DFT results

DFT-PBEsol run on CaAg₂In (space group P4/mmm, no. 123) finished: C33 = 74.34 GPa, C44 = 26.68 GPa, directionally averaged bare plasma frequency = 6.997 eV, basal-plane Drude plasma energy ħω_p = 6.357 eV, intraband plasma frequency ω_p (E ∥ c) = 8.126 eV, orientation-averaged ρλ product = 9.932 10⁻¹⁶ Ω m²